First-principles data

## ScSbSe3 in P21/m
HSE06+D3 results
calculated electronic band gap: 1.15 eV